Simulation summary

crystal & symmetry & case & functional & remark & Griffith mode-I fracture toughness (lowest over the crack front's directions) [MPa m^0.5] & Griffith mode-I fracture toughness (highest over the crack front's directions) [MPa m^0.5] \\
\hline
GaP & P6$_3$mc & cleavage along the (10$\bar{1}$0) plane, wurtzite-type crystal structure & r2SCAN & this method missed its lab check; leaves out plastic flow and lattice trapping & 0.478 & 0.49 \\
TiSi2 & Cmcm & cleavage on the (011) plane, C49 structure, axes a < c < b & r2SCAN & this method missed its lab check; leaves out plastic flow and lattice trapping & 0.99 & 1.02 \\
ZrS$_2$ & P$\bar{3}$m1 & cleavage along the (10$\bar{1}$0) plane, 1T-type polytype & r2SCAN+rVV10 & this method missed its lab check; leaves out plastic flow and lattice trapping & 0.298 & 0.424 \\